Calculated properties

Ti2WV3C6 (P-3m1) by PET-OMAD-S (machine-learned potential) → G_Hill 160.6 GPa, E_VRH 402.1 GPa, single-crystal elastic constant C11 476.0 GPa, single-crystal elastic constant C12 149.9 GPa, single-crystal elastic constant C13 183.2 GPa, single-crystal elastic constant C33 441.6 GPa
YAgTe2 (I-42d) by PBEsol → G_Hill 3.44 GPa, E_VRH 10.03 GPa, single-crystal elastic constant C11 44.23 GPa, single-crystal elastic constant C12 36.95 GPa, single-crystal elastic constant C13 40.38 GPa
Sn4AuAgLa4 (Cm) by PET-OMAD-S (machine-learned potential) → G_Hill 21.61 GPa, E_VRH 58.23 GPa, VRH Poisson's ratio 0.347, polycrystalline longitudinal elastic wave velocity vl 3.368 km/s, shear sound speed (polycrystalline) 1.630 km/s, θD from elastic constants 181.2 K
NaHgPbSb (F-43m) by vdW-DF3-opt2 → G_Hill 9.89 GPa, E_VRH 27.16 GPa, single-crystal elastic constant C11 50.38 GPa, single-crystal elastic constant C12 28.22 GPa, single-crystal elastic constant C44 9.17 GPa, VRH Poisson's ratio 0.373
ScTiBr6 (R-3) by PET-OMat-S (machine-learned potential) → G_Hill 18.47 GPa, E_VRH 42.52 GPa, single-crystal elastic constant C11 38.71 GPa, single-crystal elastic constant C12 1.31 GPa, single-crystal elastic constant C13 14.53 GPa, single-crystal elastic constant C33 52.94 GPa
ZnMgSe2 (I-42d) by MACE-MPA-0 (machine-learned potential) → G_Hill 20.66 GPa, E_VRH 54.51 GPa, single-crystal elastic constant C11 66.43 GPa, single-crystal elastic constant C12 42.29 GPa, single-crystal elastic constant C13 42.45 GPa, single-crystal elastic constant C33 65.69 GPa
ZnNi9Sb2 (I4/mmm), I4/mmm ordering, 67% unlike pairs by PET-OMat-S (machine-learned potential) → G_Hill 72.70 GPa, E_VRH 190.9 GPa, maximum phonon frequency at Γ (simulation cell) 277.8 cm^-1, ΔE relative to the P4/mmm configuration -0.460 meV atom⁻¹, VRH Poisson's ratio 0.313, polycrystalline longitudinal elastic wave velocity vl 5.343 km/s
CoPd7 (I4/mmm) by MACE-MPA-0 (machine-learned potential) (remark: not the ground state) → G_Hill 59.05 GPa, E_VRH 156.9 GPa, maximum phonon frequency at Γ (simulation cell) 224.2 cm^-1, VRH Poisson's ratio 0.328, polycrystalline longitudinal elastic wave velocity vl 4.564 km/s, shear sound speed (polycrystalline) 2.308 km/s
Zn6BeTe7 (R3) by PET-OMAD-S (machine-learned potential) → G_Hill 25.27 GPa, E_VRH 64.87 GPa, single-crystal elastic constant C11 89.37 GPa, single-crystal elastic constant C12 32.98 GPa, single-crystal elastic constant C13 27.46 GPa, single-crystal elastic constant C33 95.02 GPa
MgBeGe2P4 (I-4) by PET-OMAD-S (machine-learned potential) → G_Hill 39.02 GPa, E_VRH 100.1 GPa, single-crystal elastic constant C11 110.9 GPa, single-crystal elastic constant C12 58.35 GPa, single-crystal elastic constant C13 59.06 GPa, single-crystal elastic constant C33 115.7 GPa
ZnPtVLi (F-43m) by PBEsol → G_Hill 71.55 GPa, E_VRH 186.5 GPa, single-crystal elastic constant C11 201.4 GPa, single-crystal elastic constant C12 136.5 GPa, single-crystal elastic constant C44 120.6 GPa, VRH Poisson's ratio 0.303
Li4MnNiGe2S8 (Amm2) by PET-OMat-S (machine-learned potential) → G_Hill 17.52 GPa, E_VRH 46.31 GPa, VRH Poisson's ratio 0.321, polycrystalline longitudinal elastic wave velocity vl 4.877 km/s, shear sound speed (polycrystalline) 2.502 km/s, θD from elastic constants 306.7 K
Zr5Sc (Cm) by SevenNet-0 (machine-learned potential) → G_Hill 7.48 GPa, E_VRH 21.76 GPa, VRH Poisson's ratio 0.455, polycrystalline longitudinal elastic wave velocity vl 3.924 km/s, shear sound speed (polycrystalline) 1.127 km/s, θD from elastic constants 133.5 K
GdO2 (C2/m) by HSE06 → G_Hill 50.63 GPa, E_VRH 136.0 GPa, largest atomic spin magnetic moment 6.931 Bohr magnetons, VRH Poisson's ratio 0.343, polycrystalline longitudinal elastic wave velocity vl 5.221 km/s, shear sound speed (polycrystalline) 2.552 km/s
MgCu5 (P-62m) by MACE-MPA-0 (machine-learned potential) → G_Hill 35.84 GPa, E_VRH 95.78 GPa, single-crystal elastic constant C11 132.4 GPa, single-crystal elastic constant C12 75.03 GPa, single-crystal elastic constant C13 67.70 GPa, single-crystal elastic constant C33 202.1 GPa
MnCd4Se4Te (I-4) by PBEsol → G_Hill 14.56 GPa, E_VRH 39.83 GPa, single-crystal elastic constant C11 66.44 GPa, single-crystal elastic constant C12 40.08 GPa, single-crystal elastic constant C13 44.32 GPa, single-crystal elastic constant C33 61.12 GPa
InCoS2 (P63/mmc) by MACE-MPA-0 (machine-learned potential) → G_Hill 14.52 GPa, E_VRH 39.36 GPa, single-crystal elastic constant C11 80.26 GPa, single-crystal elastic constant C12 39.34 GPa, single-crystal elastic constant C13 26.93 GPa, single-crystal elastic constant C33 66.07 GPa
Ga3PAs2 (I-4m2) by PET-OMat-S (machine-learned potential) → G_Hill 40.49 GPa, E_VRH 100.3 GPa, single-crystal elastic constant C11 125.9 GPa, single-crystal elastic constant C12 21.14 GPa, single-crystal elastic constant C13 44.66 GPa, single-crystal elastic constant C33 102.3 GPa
Hg5MgS2Te4 (P3m1) by r2SCAN → G_Hill 13.26 GPa, E_VRH 36.08 GPa, single-crystal elastic constant C11 65.61 GPa, single-crystal elastic constant C12 33.59 GPa, single-crystal elastic constant C13 29.14 GPa, single-crystal elastic constant C33 71.55 GPa
AgAu (I41/amd), initial structure Fddd by PET-OMat-S (machine-learned potential) → G_Hill 23.52 GPa, E_VRH 65.93 GPa, single-crystal elastic constant C11 130.3 GPa, single-crystal elastic constant C12 100.0 GPa, single-crystal elastic constant C13 103.0 GPa, single-crystal elastic constant C33 130.1 GPa
Cu2Y2O5 (P42/m) by PET-OMat-S (machine-learned potential) → G_Hill 44.56 GPa, E_VRH 121.0 GPa, single-crystal elastic constant C11 222.2 GPa, single-crystal elastic constant C12 97.65 GPa, single-crystal elastic constant C13 77.78 GPa, single-crystal elastic constant C33 343.4 GPa
Co2Pu (Fd-3m) by PET-OMat-S (machine-learned potential) (remark: doubtful: the cell is unstable against strain in DFT) → G_Hill 36.43 GPa, E_VRH 95.43 GPa, single-crystal elastic constant C11 138.2 GPa, single-crystal elastic constant C12 56.29 GPa, single-crystal elastic constant C44 33.69 GPa, VRH Poisson's ratio 0.310
Mn2CoSi (F-43m) by PET-OMat-S (machine-learned potential) (remark: doubtful: the cell is unstable against strain in DFT) → G_Hill 115.0 GPa, E_VRH 291.9 GPa, single-crystal elastic constant C11 314.6 GPa, single-crystal elastic constant C12 159.4 GPa, single-crystal elastic constant C44 149.7 GPa, VRH Poisson's ratio 0.270
Bi2MgBa (I4/mmm) by SevenNet-0 (machine-learned potential) → G_Hill 11.26 GPa, E_VRH 28.86 GPa, single-crystal elastic constant C11 43.18 GPa, single-crystal elastic constant C12 20.58 GPa, single-crystal elastic constant C13 12.88 GPa, single-crystal elastic constant C33 27.66 GPa